With r2SCAN, we obtain for Hf3NbPdIn (Pm) (remark: doubtful: the cell and its end members may not have kept one structure) an energy of mixing from Nb4PdIn and Hf4PdIn in the Cmmm structure of 51.27 meV/atom.